{"formula": "scandium aluminum nitride Sc₄Al₃N₇", "sg": "R3m, rhombohedral", "case": "substitutional C impurity at the N site (site 2 of 7), with 14.3% carbon", "xc": "r2SCAN meta-GGA", "calculated energy gap between occupied and unoccupied states [eV]": 0.000}
{"formula": "magnesium carbide MgC₂", "sg": "P4₂/mnm, tetragonal", "case": "substitutional Fe impurity at the Mg site, substitution level 1/16", "xc": "DFT (PBEsol)", "calculated energy gap between occupied and unoccupied states [eV]": 0.463}
{"formula": "lead cadmium telluride Pb₆CdTe₇", "sg": "I4/mmm, tetragonal", "case": "substitutional In impurity at the Pb site (site 2 of 3), substitution level 1/12", "xc": "HSE06 hybrid DFT", "calculated energy gap between occupied and unoccupied states [eV]": 0.000}
{"formula": "Ga4NP2As", "sg": "P-4m2", "case": "Si substituting for As, 1 in 4", "xc": "HSE06 hybrid DFT", "calculated energy gap between occupied and unoccupied states [eV]": 0.000, "max. atomic spin moment ms [μ_B]": 0.169}
{"formula": "InAl5Sb6", "sg": "Pm", "case": "neutral Sb vacancy (site 5 of 6), 24-atom cell", "xc": "DFT-LDA", "calculated energy gap between occupied and unoccupied states [eV]": 0.000}
{"formula": "CdHg3ZnTe5", "sg": "R3m", "case": "Se substituting for Te (site 4 of 5), 1 in 20", "xc": "DFT (PBEsol)", "calculated energy gap between occupied and unoccupied states [eV]": 0.000}
{"formula": "NaP₂S₆Sc", "sg": "Fdd2, orthorhombic", "case": "substitutional Bi impurity at the S site (site 2 of 3), substitution level 1/24", "xc": "DFT-LDA", "calculated energy gap between occupied and unoccupied states [eV]": 0.174}
{"formula": "moganite (O₂Si)", "case": "substitutional Li impurity at the Si site (site 2 of 2), substitution level 1/18", "xc": "DD-RSH-CAM", "calculated energy gap between occupied and unoccupied states [eV]": 4.484, "total magnetic moment per cell [μ_B]": 3, "max. atomic spin moment ms [μ_B]": 0.769}
{"formula": "InAl3As4", "sg": "P3m1", "case": "neutral As vacancy (site 2 of 4), 32-atom cell", "xc": "HSE06 hybrid DFT", "calculated energy gap between occupied and unoccupied states [eV]": 0.000}
{"formula": "yttrium gold oxide YAuO₂", "sg": "P6₃/mmc, hexagonal", "case": "neutral O interstitial, 32-site supercell", "xc": "DFT (PBEsol)", "remark": "doubtful: the k-points may have missed a band edge, or a crossing of bands", "calculated energy gap between occupied and unoccupied states [eV]": 0.498}
{"formula": "rubidium gallium bismuth hydride RbGaBiH", "sg": "P3m1, trigonal", "case": "substitutional Te impurity at the Bi site, with 16.7% tellurium", "xc": "HSE06 hybrid DFT", "calculated energy gap between occupied and unoccupied states [eV]": 0.000}
{"formula": "cadmium mercury zinc telluride CdHg₂ZnTe₄", "sg": "P4̄2m, tetragonal", "case": "neutral Zn-on-Hg antisite, 32-site supercell", "xc": "SOGGA", "calculated energy gap between occupied and unoccupied states [eV]": 0.000}
{"formula": "AsGa₇Sb₆", "sg": "Imm2, orthorhombic", "case": "neutral As-on-Sb antisite (site 2 of 3), 28-site supercell", "xc": "r2SCAN+SOC", "calculated energy gap between occupied and unoccupied states [eV]": 0.021}
{"formula": "NpSeO5", "case": "sheet", "xc": "HSE06 hybrid DFT", "calculated energy gap between occupied and unoccupied states [eV]": 3.433, "max. atomic spin moment ms [μ_B]": 0.789}
{"formula": "SSeTe₂Zn₄", "sg": "R3m, rhombohedral", "case": "substitutional Br impurity at the Se site (site 2 of 2), substitution level 1/6", "xc": "DFT-LDA", "calculated energy gap between occupied and unoccupied states [eV]": 0.000}
{"formula": "Cl₆GeTlV", "sg": "P312, trigonal", "xc": "r2SCANh", "calculated energy gap between occupied and unoccupied states [eV]": 1.372, "max. atomic spin moment ms [μ_B]": 1.857}